Simulation summary

harmonic transition-state theory on r2SCAN+rVV10//rev-vdW-DF2 predicts that the reaction SiH3CH3* → CH3* + SiH3* on Si-terminated C54-TiSi2(111) precovered with 4.4 CH3CH(CH3)O per nm² (1.36 nm² cell) (remark: the same calculation in rev-vdW-DF2 missed its lab check on clean surfaces' barriers; the layer has a lower arrangement that the search missed; the surface itself rearranges; counts from the reactant's rearranged layer; the top may be too high, as its layer is in a higher form than the reactant's; the search may have missed a lower arrangement of the layer) has a log₁₀ of the reaction probability per gas-surface collision at 300 °C, without blocking by the layer of -21.2.
DD-PBE0 on HSE06 geometries predicts that C on O's site next to Sr on Zr's site in monoclinic ZrO2 [P21/c] (charge +1, spin 1/2, on the O site with 3 Zr at a mean 2.09 Å, about C1 symmetry, nucleus: Sr with 6 O at 2.31 to 2.44 Å and 1 C at 2.54 Å, part of the defect, 2.54 Å from the atom with the most spin) (remark: this charge is never the stable one) has a ⁸⁷Sr quadrupole coupling e²Qq/h of 86.6 MHz and a N↑ − N↓ in the atom's Voronoi cell of 0.013 electrons.
LAK ΔSCF on r2SCAN geometries gives an O atom (of a hydroxyl; neighbours Zn at 2.06 Å (which has 4 O), In at 2.08 Å (5 O), Zn at 2.14 Å (5 O); H at 1.037 Å; 1.04 Å from the defect) at interstitial H (charge +1; as a hydroxyl; nearest metals In at 2.4 Å, Zn at 2.4 Å, Zn at 2.5 Å, Zn at 2.6 Å and Zn at 2.7 Å) in amorphous In-Ga-Zn oxide (In:Ga:Zn = 2:1:3) (remark: a learned potential made the glass; without the cell's charged background, about 0.2 eV higher per unit of positive charge) an O 1s core-level binding energy shift relative to the O average in the defect-free film of 1.15 eV.
PBE0-D3(BJ)//ωB97X-D3(BJ) gives the gas-phase dissociative electron attachment e⁻ + Zr(NHtBu)(OMe)3 → Zr(OMe)3⁻ + NHtBu (remark: not checked against measurements) a thermodynamic energy threshold E_thr at 0 K of 3.66 eV.
HSE06 on r2SCAN+rVV10 geometries gives cubic zinc-blende AlN with 8.33% of the cations substituted by Ca and 8.33% by Sn (stress-free, one quasi-random Al40Ca4Sn4N48 cell) (remark: this method missed its lab check) a calculated band gap (counting any defect levels) of 3.11 eV.
ωB97X-D3(BJ) predicts that the gas-phase addition WOF4 + SiH4 → W(SiH3)(OH)F4 has a H–Si distance in the product (broken bond) of 4.31 Å and a H–Si Mayer bond order in the product (broken bond) of 0.02.
r²SCAN gives a Si dangling bond (backed by two Si and one O) with added S near the interface of HfO2 on Si(001) (0.5 Å into the Si from interface 1, the upper (001) face of Si against HfO2) (remark: one site in one model; the site was built around H, so may be tight; a lower structure may be missing; the passivant also bonds to other atoms; not checked against measurements) a binding energy of S relative to a free S atom (positive if bound), charge state 0 before and after binding of 4.11 eV, a binding energy of S relative to a free S atom (positive if bound), charge state -1 before and after binding of 4.91 eV, an E_bind (isolated S atom reference, E_F = E_V + E_g/2 of Si, > 0 if bound) of 4.51 eV and a S binding energy with respect to the isolated atom, Fermi energy at the conduction-band edge of Si (positive if binding is favourable) of 4.89 eV.
DD-r2SCAN predicts that F on O's site next to Hf on Si's site in α-quartz SiO2 [P3221] (net spin 0 μB at charge +1 and 1 μB at charge 0, in a metastable form at charge 0) (remark: it has rearranged away from the named sites; one charge is never the lowest (negative U); such values missed their lab check) has a vertical emission energy for recombination of a conduction band electron with the defect in charge state +1 of 0.84 eV, a vertical photoionization energy for electron emission from charge state 0 of 4.83 eV, a vertical emission energy for radiative capture of a hole by the defect in charge state 0 of 5.75 eV and a vertical optical transition energy for hole ionization at q = +1 of 9.74 eV.
HSE06 on r2SCAN+rVV10 geometries predicts that a freestanding HfO2 membrane with (110) faces and 6 cation layers, derived from the tetragonal P42/nmc polymorph (indexed on a 3.6 × 3.6 × 5.2 Å cell, with 2 NH3 taken up on each face per 26 Å² cell) (remark: not checked against measurements; it may have no barrier to the lower form; only metastable) has a surface energy γ (mean of both faces, relative to the crystal and free NH3 at 0 K) of 1.06 J/m^2 and an E_rel w.r.t. monoclinic P21/c bulk and NH3(g) at 0 K of 441.9 meV per cation.
PBE0-D3(BJ) on r2SCAN+rVV10 geometries gives the reaction Si-O + HBr → Si-Br + H-O of one molecule with one Si-O bond in amorphous phase of Hf2Si2O5N2 (at one 1.64 Å bond picked for a low transition state, with the attacked Si bonded to 4 O, and the leaving O to 2 Si at an angle of 135° to the bond) (remark: the same calculation in r2SCAN+rVV10 missed its lab check on reaction energies; a learned potential made the glass; other bonds change too; the search is unsure in glasses with a metal; the molecule splits at another bond first) a ΔE_r with respect to the isolated gas molecule and the empty glass host (exothermic if < 0) of 0.89 eV.
r2SCAN+rVV10 + harmonic transition-state theory on rescaled r2SCAN geometries and vibrations gives He migration by the interstitial mechanism in AuAl2 [Fm-3m] (on the way He takes a site of Al and pushes that atom out, under 1 bar of He, as if the solution stayed dilute and no compound formed) (remark: not checked against measurements) a log10 permeability in atoms/(m·s) at 100 °C of -29.9, a log10 permeability in atoms/(m·s) at 400 °C of -9.1 and a log10 permeability in atoms/(m·s) at 800 °C of 0.6.
r²SCAN gives the (111) surface of AlN [F-43m] (20.2 Å slab, relaxed in the 1×1 cell, cut between atomic planes 1.89 Å apart, with Al outermost on one side and N on the other, on the side cut with N outermost, for the outermost N atom) (remark: may depend on the slab's thickness) an out-of-plane displacement Δz from the bulk site (positive outward) of -0.22 Å, a displacement parallel to the surface from the ideal bulk site of 1.78 Å, a net Bader charge of -1.91 e, a nearest N–Al separation of 1.829 Å and an atomic moment μ_at of 0.42 μB.
r²SCAN predicts that an In atom (bonded to 6 O; 3.91 Å from the defect) at an O vacancy with one H 3.1 Å away (charge -1; as H on metal; the missing O was bonded to 4 In; the metals nearest to the vacant site are In at 1.7 Å, In at 1.9 Å, In at 2.2 Å, In at 3.1 Å and In at 3.7 Å) in a-InGaZnO (In:Ga:Zn = 10:1:1) (remark: not checked against measurements; a learned potential made the glass; it may ionize in a larger cell; metals trap two of the electrons, and in HSE06 such forms are almost never as stable as charge +1; without the cell's charged background, about 0.2 eV higher per unit of positive charge; with the core hole its sign may differ) has an initial-state indium 1s core-electron binding energy minus its mean value in the film without defects of 0.04 eV and a ΔE_B(In 1s, initial state) with respect to the same site in the defect-free cell of 0.01 eV.
PBEsol ΔSCF on r2SCAN+rVV10 geometries predicts that a C atom (in C4H10AlO; bonded to 3 H and C; one of 2 alike) of the adsorbed product of the step AlMe2(OiPr) → AlMe(OiPr)* + Me* on bare, unpassivated (100) TiN (coverage 0.86 per nm²) (remark: its lab check passed, but had no case like this; the program warned about the relaxation's electronic state; the product may have lower forms; the hole is probably overscreened in this small cell; a charge-transfer final state, so the main line may lie higher) has a C 1s BE (vs. E_F, one-point calibration to experiment) of 286.21 eV.
PBEsol on r2SCAN geometries predicts that Y_W in a-Ta40W35Si25 (mean over sites) (remark: not checked against measurements; a learned potential made the glass; some hops end in hardly any well; only 1 site gave a value; sites were chosen for an easy hop of the host's atom) has a vacancy-mediated migration barrier into an adjacent W vacancy of 1.50 eV.
HSE predicts that a Mn dopant on a La site (Mn_La) in hexagonal La2O3 (charge +2, spin 1, about C3v symmetry, nucleus: La with 7 O at 2.35 to 2.73 Å, 4.03 Å from the atom with the most spin, mean of 6 alike) has a N↑ − N↓ in the atom's Voronoi cell of 0.000 electrons.
r2SCAN+rVV10//rev-vdW-DF2 predicts that the reaction Mo(PhEt)2* → Mo(cyclo[C(CHCH3)CHCHCHCHCH])(PhEt)* + H* on Mo(321) precovered with 7.8 O per nm² (1.67 nm² cell, PhEt: ethylbenzene) (remark: the same calculation in rev-vdW-DF2 missed its lab check on clean surfaces' barriers; it binds differently on the clean surface) has a change in transition-state energy from the clean surface, with both energies relative to the gas of 3.43 eV.
HSE06 on r2SCAN geometries gives a Ga atom (bonded to 4 O; 2.77 Å from the defect) at interstitial H (charge +1; as a hydroxyl; nearest metals Zn at 2.2 Å, Zn at 2.6 Å, Ga at 2.7 Å, Ga at 2.8 Å and In at 2.9 Å) in a-InGaZnO (In:Ga:Zn = 1:2:1) (remark: such values missed their lab check; a learned potential made the glass) a C_Q(⁷¹Ga) of 26.0 MHz.
HSE06 (relaxed in HSE06) predicts that H_i in a-In-W-O (In:W = 14:1) (156-atom sample no. 6, Fermi level at the conduction band minimum, against ½H2) (remark: a learned potential made the glass; not checked against measurements) has a minimum formation energy among the sites for charge +1 of -1.49 eV, an energy of formation at the most favourable site (charge -1, only the hydride included at -1) of 0.89 eV and a defect formation energy at the lowest-energy site (q = -1, OH beside two trapped electrons) of 0.37 eV.
DD-PBE0 on HSE06 geometries predicts that a Cd dopant on a Si site (Cd_Si) in 4H-SiC (4H polytype, charge +1, spin 3/2, on the hexagonal site of Si, about C3v symmetry) has a total spin-up minus spin-down population of the C atoms of 2.62 electrons, a total spin-up minus spin-down population of the Cd atoms of 0.23 electrons and a total spin-up minus spin-down population of the Si atoms of 0.16 electrons.
HSE predicts that a Si dangling bond (backed by three O) with added Br near the interface of SiO2 on Si0.75Ge0.25(110) strained to Si (4.3 Å into the amorphous SiO2 from interface 2) (remark: one site in one model; the site was built around H, so may be tight; a lower structure may be missing; not checked against measurements) has a binding energy of Br relative to a free Br atom (positive if bound), charge state 0 before and after binding of 3.76 eV, a bromine binding energy referenced to the free atom (Fermi energy at the Si0.75Ge0.25 valence-band maximum, positive if favourable) of 3.19 eV, a binding energy with respect to free atomic bromine for a mid-gap Fermi level in Si0.75Ge0.25 (positive means favourable) of 3.64 eV and a bromine binding energy referenced to the isolated atom in the n-type limit (Fermi energy at the CBM of Si0.75Ge0.25, positive if favorable) of 3.76 eV.
GGA-PBEsol gives CoSi [P2_13, no. 198] (B20 structure, in tension along [110], other stresses relaxed) a true axial stress σ_t under 13.2% tensile strain of 25.9 GPa, a true axial stress σ_t under 14.1% tensile strain of 25.9 GPa, a true axial stress σ_t under 14.5% tensile strain of 25.8 GPa and a true axial stress σ_t under 15% tensile strain of 24.7 GPa.
rev-vdW-DF2 gives Co(CO)3(NO)_ad on the CoAl(110) facet terminated by both Al and Co and already bearing H adatoms at an areal density of 4.4 nm⁻² (0.91 nm² cell) (remark: this method missed its lab check on clean surfaces) an adsorption energy E_ads (negative = bound) of -2.83 eV.
HSE gives V_O in amorphous In-Ga-Zn-O (In:Ga:Zn = 4:2:3 at. ratio) (remark: a learned potential made the glass; not checked against measurements) a SD over sites of the lowest one-hop vacancy diffusion barrier, charge state +2 of 0.28 eV.
ωB97X-D3(BJ) gives gaseous NbH3F2 a μ_tot of 0.91 D.
r²SCAN predicts that Re on Ir's site in amorphous Ir45Ta55 (mean over sites) (remark: a learned potential made the glass) has a Bader charge of Re of -0.56 e, a Bader volume of Re of 17.8 Å3, an atomic magnetic moment of Re of 0 μB and a nearest-neighbour distance from Re of 2.62 Å.
ωB97M-V//ωB97X-D3(BJ) gives the gas-phase dissociation La(NEtMe)2(OH)⁻ → La(NEtMe)2 + OH⁻ (remark: not checked against measurements) a dissociation energy D_0 of 3.90 eV.
ωB97X-D3(BJ) predicts that gaseous Sc(OAc)3⁺ (doublet, rearranged, cation of: tris(acetato)scandium) has a Hirshfeld charge q(Sc) of 0.80 e and a Hirshfeld spin population on the Sc atom of 0.00.
rev-vdW-DF2 predicts that the band of the Hf-O stretch of O bonded to Hf and two In (one mode per cell) at the reacting site after the step HfCl4 → HfCl3* + Cl* on bare bixbyite In2O3(111) (1.8 nm² cell) (remark: such values missed their lab check in r2SCAN+rVV10; the product may have lower forms) has a harmonic normal-mode frequency of 557 cm^-1.
HSE gives interstitial O near the interface of SiO2 on Si0.5Ge0.5(001) strained to Si (0.1 Å into the Si0.5Ge0.5 from interface 1, bonded to 2 Si at charge 0, bonded to 2 Si at charge -2) (remark: one site in one model; shallow levels aren't counted) a q (E_VBM ≤ E_F ≤ E_CBM, Si0.5Ge0.5) of 0.00 e.
PBEsol ΔSCF on HSE06 geometries predicts that an added N atom (bonded to 1 Si at 1.67 Å and 2 Hf at 2.10 Å; 0.3 Å into the monoclinic HfO2 from the interface) at an O vacancy with added N (charge -1; 0.3 Å into the monoclinic HfO2 from the interface) in a stack of m-phase HfO2(001) on an amorphous SiO2 layer (remark: atoms' shifts narrowly missed their lab check; one small model of the interface) has a core-level N 1s binding energy (from the valence band maximum of monoclinic HfO2, calibrated to one measured line) of 393.80 eV.
RPBE ΔSCF on r2SCAN+rVV10 geometries predicts that a Ru atom (bonded to 5 C, and to 2 Cu of the surface) of intact adsorbed tricarbonyl(1,3-cyclohexadiene)ruthenium on adsorbate-free Cu(111) (coverage 1.14 per nm²) (remark: its lab check passed, but had no case like this; partly dissociated, with a bond stretched by over 18%; its calibration, in a metal, may not carry over; at best metastable, as a reacted form is lower; less sure for a transition metal in a compound) has a Ru 3d5/2 BE (vs. E_F, one-point calibration to experiment) of 280.31 eV.